a shorted capacitor of tetragonal (P42/nmc) Hf0.5Zr0.5O2 (100) between O-ended IrO2(100) electrodes (8 cation planes thick, ordered alloy, clamped to the polar phase's lattice, pseudocubic indices, fourfold axis in the plane along the polar phase's long axis, rutile IrO2 strained to fit the film, abrupt single-domain model) was studied in r2SCAN+rVV10 (remark: not checked against measurements; an electrode reconstructed; the reference film became distorted at an interface), where its energy relative to the same capacitor with a polar film equals -17 meV per formula unit and its part of the energy relative to the polar capacitor that comes from the two interfaces and the field equals -0.77 J/m².